DFT results

With r²SCAN, we obtain for a film of lutetium on aluminum nitride (000$\bar{1}$) an energy per unit interface area of 0.68 J/m^2. With r²SCAN + spin-orbit coupling, we obtain for rhombohedral As$_{2}$Ge$_{4}$Te$_{7}$ (No. 166) (remark: The undoped crystal's own electrons and holes change the coefficient by 10 μV/K or more up to 10¹⁸ per cm³ at 300 K, up to 10¹⁹ at 600 K and up to 10²⁰ at 900 K, and the second set's often at heavier doping and lower temperature too. Those values hang on the gap, and on giving electrons and holes the same relaxation time. r2SCAN can close a real gap) a relaxation-time-normalized electrical conductivity of the undoped crystal at 600 K of 3.4 ×10¹⁸ per Ω m s and a relaxation-time-normalized electrical conductivity of the undoped crystal at 900 K of 8.2 ×10¹⁸ per Ω m s. Calculations on the 193Ir Mössbauer spectrum of trigonal IrO$_{6}$PdSr (No. 163) with r²SCAN yield a QS(Ir) of 1.54 mm/s, an iridium electric field gradient (V$_{zz}$) of 9.98 ×10²¹ V/m² and an asymmetry parameter of the electric field gradient at Ir of 0.00. Calculations on Ti3AlC2 (P63/mmc) with r²SCAN + spin-orbit coupling (remark: The undoped crystal's own electrons and holes change the coefficient by 10 μV/K or more up to 10²¹ per cm³ at 300 K, up to 10²¹ at 600 K and up to 10²¹ at 900 K, and the second set's often at heavier doping and lower temperature too. Those values hang on the overlap, and on giving electrons and holes the same relaxation time. r2SCAN can close a real gap. HSE06 gives these bands no gap) yield a S$_{c}$ (undoped, 300 K) of -8 μV/K, a S$_{c}$ (undoped, 600 K) of -12 μV/K and a S$_{c}$ (undoped, 900 K) of -17 μV/K. Calculations on Na4Pd3IrO8 (C2/m) with r²SCAN yield an iridium electric field gradient (V$_{zz}$) of -33.3 ×10²¹ V/m², an asymmetry parameter of the electric field gradient at Ir of 0.33, a magnitude of C$_{Q}$(Ir) of 657 MHz and a highest nuclear quadrupole resonance frequency of iridium of 335 MHz. With r²SCAN + spin-orbit coupling, we obtain for trigonal Br$_{2}$Ti (No. 164) an orbital moment of Ti with magnetisation in the [0.50 1 −0.24] direction of -0.022 Bohr magnetons. With r²SCAN+rVV10, we obtain for cadmium(0001) deposited on W-terminated CuAl2-type ditungsten boride (001) a W$_{ad}$ (capped at 2γ_metal) of 1.03 J/m^2. With r²SCAN + spin-orbit coupling, we obtain for tetragonal Fe$_{4}$Hf$_{5}$Ir (No. 123) a m$_{orb}$(Ir) for M ∥ b of 0.045 Bohr magnetons and a m$_{orb}$(Ir) for M ∥ a of 0.029 Bohr magnetons. With r²SCAN with HSE06 band edges, we obtain for an Ag-on-Ti antisite ($\mathrm{Ag_{Ti}}$) in monoclinic Ag$_{2}$O$_{9}$Ti$_{4}$ (No. 12) (site 4i at 0.3 0 0.61, in equilibrium with the phases into which the crystal would decompose) (remark: further charges may be stable) a defect formation energy with E$_{F}$ halfway between the VBM and CBM of -0.86 eV. With r²SCAN+rVV10, we obtain for monoclinic HgRbSiTe$_{3}$ (No. 12) a magnitude of C$_{Q}$(Hg) of 436 MHz and a highest nuclear quadrupole resonance frequency of mercury of 220 MHz. With r²SCAN+U, we obtain for triclinic MgO$_{3}$V (No. 2) an average Bader charge of Mg of 1.76 e, an average Bader charge of V of 2.20 e and an average Bader charge of O of -1.32 e. Calculations on tetragonal Al$_{2}$AsP (No. 122) with r²SCAN (remark: signs depend on the cell's orientation) yield a r41 (ionic) of -0.51 pm/V and a r63 (ionic) of -0.52 pm/V. With r²SCAN, we obtain for tetragonal Pt$_{2}$ScZn (No. 139) a platinum electric field gradient (V$_{zz}$) of 11.7 ×10²¹ V/m² and an asymmetry parameter of the electric field gradient at Pt of 0.00. With r²SCAN + spin-orbit coupling, we obtain for conduction electrons in orthorhombic Ca$_{2}$InN (No. 63) (remark: The undoped crystal's own electrons and holes change the coefficient by 10 μV/K or more up to 10²¹ per cm³ at 300 K, up to 10²¹ at 600 K and up to 10²¹ at 900 K, and the second set's often at heavier doping and lower temperature too. Those values, of which some even have their sign reversed, hang on the overlap, and on giving electrons and holes the same relaxation time. r2SCAN can close a real gap. HSE06 gives these bands no gap) a thermopower at 300 K for a doping level of 1e+21 cm⁻³ of 4 μV/K. With r²SCAN+U, we obtain for ErCrO4 (I4122) a single-axis rms displacement u$_{rms}$ (Er, 0 K) of 0.030 Å, a single-axis rms displacement u$_{rms}$ (Cr, 0 K) of 0.036 Å and a single-axis rms displacement u$_{rms}$ (O, 0 K) of 0.060 Å. With r²SCAN with HSE06 band edges, we obtain for an Al-on-Sn substitution ($\mathrm{Al_{Sn}}$) in trigonal BiO$_{6}$SbSn (No. 149) (in the growth that favours it most) (remark: further charges may be stable) a defect formation energy with E$_{F}$ halfway between the VBM and CBM of 0.06 eV. With r²SCAN, we obtain for the 197Au Mössbauer spectrum of tetragonal Ag$_{15}$AuIn$_{4}$ (No. 123) a QS(Au) of 0.22 mm/s, a gold electric field gradient (V$_{zz}$) of 2.10 ×10²¹ V/m² and an asymmetry parameter of the electric field gradient at Au of 0.00. With r²SCAN, we obtain for monoclinic Ir$_{2}$La$_{6}$Ni (No. 14) an iridium electric field gradient (V$_{zz}$) of -25.5 ×10²¹ V/m² and an asymmetry parameter of the electric field gradient at Ir of 0.12. Calculations on Ta5Rh4Ir (P4/mmm) with r²SCAN yield an iridium electric field gradient (V$_{zz}$) of -0.39 ×10²¹ V/m², an asymmetry parameter of the electric field gradient at Ir of 0.00, a magnitude of C$_{Q}$(Ir) of 7.75 MHz and a highest nuclear quadrupole resonance frequency of iridium of 3.88 MHz. Calculations on 1L-bismuth tellurobromide/1L-zirconium disulfide with r²SCAN+rVV10 with HSE06 band edges (remark: this method failed a lab check: barrier for holes) yield a VBO (ZrS$_{2}$ − BiTeBr) of -0.084 eV. Calculations on a Te-on-Ti antisite ($\mathrm{Te_{Ti}}$) in trigonal CaO$_{6}$TeTi (No. 149) (in the growth that favours it most) with r²SCAN with HSE06 band edges (remark: further charges may be stable) yield a formation energy E$_{f}$ of the defect with charge +2 for a Fermi level at the top of the valence band of -4.49 eV, a formation energy E$_{f}$ of the defect with charge +1 for a Fermi level at the top of the valence band of -1.30 eV and a formation energy E$_{f}$ of the defect with charge 0 for a Fermi level at the top of the valence band of 1.55 eV. Calculations on HfAu2Zn (P4/mmm) with r²SCAN yield a hafnium electric field gradient (V$_{zz}$) of 5.33 ×10²¹ V/m², a magnitude of C$_{Q}$(Hf) of 434 MHz, a highest nuclear quadrupole resonance frequency of hafnium of 93.0 MHz, a gold electric field gradient (V$_{zz}$) of -8.45 ×10²¹ V/m² and an asymmetry parameter of the electric field gradient at Au of 0.00. With r²SCAN, we obtain for the 197Au Mössbauer spectrum of orthorhombic Au$_{2}$Ca$_{2}$Zn (No. 71) a QS(Au) of 2.67 mm/s, a gold electric field gradient (V$_{zz}$) of 24.6 ×10²¹ V/m² and an asymmetry parameter of the electric field gradient at Au of 0.37. With r²SCAN + spin-orbit coupling, we obtain for monoclinic Co$_{3}$MnP$_{4}$ (No. 6) an orbital moment of Mn with magnetisation in the [1 0 0.65] direction of 0.005 Bohr magnetons and a m$_{orb}$(Mn) for M ∥ b of 0.009 Bohr magnetons.